Calculations on interstitial C in cubic BAs [F-43m] with DD-RSH-CAM yield a distance from the C atom to its nearest neighbour, B (charge +1) of 1.42 Å and a distance from the C atom to its nearest neighbour, B (charge 0) of 1.52 Å.